Calculated properties

Formula & Space group & System & Functional & Result \\
\hline
In4GaAlAs6 & P3m1 & Si substituting for In (site 3 of 4), 1 in 12 & LDA & lattice constant a 4.163 Å; lattice constant c 20.25 Å; mean distance from the doped site to its 4 nearest neighbours 2.391 Å; change in volume per atom -0.952 % \\
tetragonal VSi₅C₆ & P-4m2, #115 & antimony incorporated on the silicon sublattice (Sb_{Si}) (site 3 of 3), 20% Sb-doped & PBEsol & lattice constant a 3.169 Å; lattice constant c 13.60 Å; mean distance from the doped site to its 4 nearest neighbours 2.122 Å; change in volume per atom 8.108 % \\
Ni (nickel) & - & (0001) thin film, roughly 8 angstroms thick & LDA & lattice constant a 2.419 Å; mean distance to the nearest neighbour 2.408 Å; height between the outermost atoms 5.909 Å \\
trigonal Mo₂SSe₂Te & P3m1, #156 & vanadium incorporated on the molybdenum sublattice (next to 3 S and 3 Se), 25% V-doped & PBE+D3(BJ) & lattice constant a 3.299 Å; lattice constant c 25.26 Å; mean distance from the doped site to its 6 nearest neighbours 2.435 Å; change in volume per atom -0.906 % \\
monoclinic MgZn₃O₄ & Pm, #6 & - & PBEsol & lattice constant a 5.193 Å; lattice constant b 3.256 Å; lattice constant c 5.609 Å; β of the conventional cell 90.01 ° \\
tetragonal Zr₂SnSiO₈ & I-4m2, #119 & aluminum incorporated on the silicon sublattice (Al_{Si}), on 1 of 4 sublattice sites & PBE & lattice constant a 6.782 Å; lattice constant c 6.535 Å; mean distance from the doped site to its 4 nearest neighbours 1.765 Å; change in volume per atom 0.871 % \\
hexagonal yttrium disilicide & - & hafnium incorporated on the yttrium sublattice (Hf_{Y}), on 1 of 12 sublattice sites & r2SCAN & lattice constant a 4.060 Å; lattice constant c 3.946 Å; mean distance from the doped site to its 12 nearest neighbours 3.004 Å; change in volume per atom -1.504 % \\
WGeSi & I4mm & Al substituting for Ge, 1 in 9 & PBE & lattice constant a 3.282 Å; lattice constant c 8.100 Å; mean distance from the doped site to its 10 nearest neighbours 2.689 Å; change in volume per atom -0.101 % \\